r2SCAN run on tetragonal HfVAl6 in P4/mmm finished: Hf 5d orbital occupancy per atom = 3.6, occupied Hf 5d band centre relative to EF = -2.19 eV, V 3d orbital occupancy per atom = 4.1, occupied V 3d band centre relative to EF = -1.43 eV, Al 3p orbital occupancy per atom = 2.1, occupied Al 3p band centre relative to EF = -3.75 eV